Calculated properties

| Compound | Symmetry | Case | Theory | Result | lab value |
|---|---|---|---|---|---|
| tetragonal YTaO4 | No. 119 | - | r²SCAN | a-axis length 3.994 Å; length of lattice vector c 11.10 Å; crystal density 6.266 g/cc; mean nearest-neighbour distance 2.015 Å; min. Y–1NN distance 2.153 Å; longest Y–X distance (X = first-shell neighbor) 2.153 Å | YTaO4 (phase not stated): density = 7.5 g/cm³ (Nb-activated phosphor) |
| Ti3Nb2CN4 | R3m | +2% uniaxial strain along [0001], other dimensions held | PET-OMAD-S (machine-learned potential) | strain energy per atom 5.061 meV atom⁻¹; uniaxial stress (+ tensile, − compressive) 8.058 GPa | - |
| hexagonal LiMg4As3 | No. 187 | - | revPBE | V/N 22.8 A^3/atom | - |
| orthorhombic SnGe2O6 | No. 21 | external pressure of 8 GPa | SevenNet-0 (machine-learned potential) | V/N 12.6 A^3/atom | - |